DFT results

- hydroxylated m-HfO2(-111) with 2.3 terminal OH, 2.3 bridging OH and 2.3 H2O per nm², Hf atom (bonded to 4 N, and to O of the surface) of intact adsorbed Hf(NMe2)4, adsorbate coverage of 0.76 per nm²: r²SCAN ΔSCF on r²SCAN+rVV10 geometries (remark: its lab check passed, but had no case like this; its calibration, in a metal, may not carry over; at best metastable, as a reacted form is lower; a bond of the surface opens; less sure for a transition metal in a compound) Hf 4f7/2 BE (vs. E_vac of the adsorbate-free surface, one-point calibration to experiment) 20.20 eV